Compound, Symmetry, Theory, net magnetization [μB per atom]
CsRbCl2, #166, r2SCAN, 0.00
Cs5Fe2P4, #5, r2SCAN, 0.00
K2MnF4, I4/mmm, r²SCAN+U+rVV10, 0.00
CaLa2As2I2, #166, PBE, 0.00
Sc5Ti3C2, P-3m1, PBE, 0.07
MnSbF8, #2, r²SCAN+U+rVV10, 0.00
Mo2ClF5, I-4m2, r²SCAN+U, 0.00
KTaF6 (potassium hexafluorotantalate), #148, r²SCAN0, 0.00